First-principles data

When the (010) facet of orthorhombic TiNb2Mo3 intermetallic (Amm2) (11.4 Å film) is calculated with DFT-PBEsol, the N(E) within ~0.2 eV of EF is 1.077 states/eV per atom.

When the (100) surface of ScPtIn2 (I4/mmm) (4.5 Å film) is calculated with DFT (LDA) (remark: doubtful), the N(E) within ~0.2 eV of EF is 0.733 states/eV per atom.

When the (100) facet of tetragonal YBiSe (yttrium bismuth selenide) (P4/nmm) (6.3 Å film) is calculated with TASK (remark: doubtful), the N(E) within ~0.2 eV of EF is 0.532 states/eV per atom.

We ran r2SCAN+D3(BJ) on the (10-10) facet of rhombohedral CaPd4Ga2Al intermetallic (R-3m) (5.0 Å film) (remark: doubtful) and found that its N(E) within ~0.2 eV of EF is 0.370 states/eV per atom.